r2SCAN predicts that Zr2TiPdSi4 (Pm, No. 6) (+3% uniaxial strain along [001]) has a density of states within about 0.2 eV of the Fermi level of 0.379 states/eV per atom, an energy relative to the unstrained cell of 3.650 meV/atom and a uniaxial stress, positive in tension of 2.493 GPa.
PBE+D3(BJ) predicts that AgGaSeTe (R3m, No. 160) (on the lattice of InGaSeTe) has a density of states within about 0.2 eV of the Fermi level of 0.797 states/eV per atom and a mean Fermi velocity of 3.875 10⁵ m/s.
PBEsol predicts that HfTaN2 (P-6m2, No. 187) (at 6 GPa) has a density of states within about 0.2 eV of the Fermi level of 0.313 states/eV per atom and a mean Fermi velocity of 5.062 10⁵ m/s.
PBEsol predicts that Au2CuIn (P4/mmm) has a density of states within about 0.2 eV of the Fermi level of 0.304 states/eV per atom and a mean Fermi velocity of 11.34 10⁵ m/s.
PBEsol gives Mn6GaSnC2 (P4/mmm) a density of states within about 0.2 eV of the Fermi level of 0.768 states/eV per atom, a spin polarisation near the Fermi level of -42.01 % and a largest spin moment on one atom of 1.229 μB.
PBEsol gives NbAl2 (I4/mmm, No. 139) a density of states within about 0.2 eV of the Fermi level of 0.737 states/eV per atom and a mean Fermi velocity of 4.334 10⁵ m/s.
r2SCAN+rVV10 gives Ti2Ni (I4/mcm) (on the lattice of Zr2Ni) a density of states within about 0.2 eV of the Fermi level of 1.849 states/eV per atom.
PBE gives ordered Sn0.5Ge0.5 (R3m, No. 160) (+3% biaxial strain in the (0001) plane, other dimensions held) a density of states within about 0.2 eV of the Fermi level of 0.160 states/eV per atom.
LDA predicts that SnSb7 (R3m, No. 160) has a density of states within about 0.2 eV of the Fermi level of 0.321 states/eV per atom.
PBE gives AuZn2Ga2 (Ccc2, No. 37) (-1.5% biaxial strain in the (010) plane) (remark: doubtful: the k-mesh, or the interpolation on it, may be too coarse) a density of states within about 0.2 eV of the Fermi level of 0.294 states/eV per atom.
r2SCAN+rVV10 gives TePBr (P-6m2) a density of states within about 0.2 eV of the Fermi level of 0.574 states/eV per atom.
WC gives ordered PdSe0.5Te0.5 (P-6m2, No. 187) (+2% biaxial strain in the (11-20) plane) a density of states within about 0.2 eV of the Fermi level of 0.530 states/eV per atom.
PBE predicts that CrMoN2 (P6_3/mmc, No. 194) has a density of states within about 0.2 eV of the Fermi level of 0.635 states/eV per atom.
LAK gives Sn3Si5 (P3m1) a density of states within about 0.2 eV of the Fermi level of 0.152 states/eV per atom.
rev-vdW-DF2 predicts that ordered Ga0.5Al0.5 (Cm, No. 8) (+6.75% shear strain between [001] and [010]) has a density of states within about 0.2 eV of the Fermi level of 0.384 states/eV per atom.
LDA predicts that cubic Laves phase YRh2 (remark: doubtful: the k-mesh, or the interpolation on it, may be too coarse) has a density of states within about 0.2 eV of the Fermi level of 0.556 states/eV per atom.
PBEsol gives MoGeSi (I4mm, No. 107) (+3% biaxial strain in the (001) plane) (remark: doubtful) a density of states within about 0.2 eV of the Fermi level of 0.113 states/eV per atom.
r2SCAN+rVV10 predicts that TiMo2NiSi4 (Pm, No. 6) has a density of states within about 0.2 eV of the Fermi level of 0.453 states/eV per atom.
PBE gives a sheet of HfSn2Te3S2Se a density of states within about 0.2 eV of the Fermi level of 0.222 states/eV per atom.
PBEsol gives YB6 (Pm-3m, No. 221) a density of states within about 0.2 eV of the Fermi level of 0.120 states/eV per atom.
RPBE predicts that LuRhCo (Imma, No. 74) has a density of states within about 0.2 eV of the Fermi level of 1.085 states/eV per atom, a spin polarisation near the Fermi level of -20.39 % and a largest spin moment on one atom of 0.880 μB.
LDA gives CrSSe (P3m1, No. 156) (-3% biaxial strain in the (0001) plane) a density of states within about 0.2 eV of the Fermi level of 0.649 states/eV per atom, a mean Fermi velocity of 2.787 10⁵ m/s, a spin polarisation near the Fermi level of 78.58 % and a largest spin moment on one atom of 2.196 μB.
r2SCAN predicts that NaCd (Pmmn) (+2.4% uniaxial strain along [100], other dimensions held) has a density of states within about 0.2 eV of the Fermi level of 0.380 states/eV per atom.
LDA gives HfTe2 (P-3m1, No. 164) a density of states within about 0.2 eV of the Fermi level of 0.310 states/eV per atom and a mean Fermi velocity of 5.235 10⁵ m/s.
r2SCAN+rVV10 predicts that hcp Li (+2% uniaxial strain along [11-20]) has a density of states within about 0.2 eV of the Fermi level of 0.456 states/eV per atom, a mean Fermi velocity of 8.420 10⁵ m/s, an energy relative to the unstrained cell of 0.243 meV/atom and a uniaxial stress, positive in tension of 0.109 GPa.
LAK gives Sn2NbTiO6 (I4mm) (+3% biaxial strain in the (001) plane) a density of states within about 0.2 eV of the Fermi level of 0.325 states/eV per atom.
r2SCAN predicts that VSi (Amm2, No. 38) (+0.5% uniaxial strain along [001]) has a density of states within about 0.2 eV of the Fermi level of 0.510 states/eV per atom and a mean Fermi velocity of 4.707 10⁵ m/s.
LDA predicts that AgNiAsCl (R3m, No. 160) (+1.6% biaxial strain in the (0001) plane) has a density of states within about 0.2 eV of the Fermi level of 0.639 states/eV per atom and a mean Fermi velocity of 3.188 10⁵ m/s.
PBE gives VGe2Sb (R3m, No. 160) (+0.8% biaxial strain in the (0001) plane) a density of states within about 0.2 eV of the Fermi level of 0.756 states/eV per atom and a mean Fermi velocity of 2.473 10⁵ m/s.
PBE gives cubic perovskite NaMoO3 (remark: doubtful) a density of states within about 0.2 eV of the Fermi level of 0.207 states/eV per atom.
PBEsol gives a sheet of NbSeTe a density of states within about 0.2 eV of the Fermi level of 0.959 states/eV per atom.
PBE gives WTiO4 (Cmmm, No. 65) (+1.2% shear strain between [100] and [010]) a density of states within about 0.2 eV of the Fermi level of 0.628 states/eV per atom, an energy relative to the unstrained cell of 0.242 meV/atom and a shear stress of 0.589 GPa.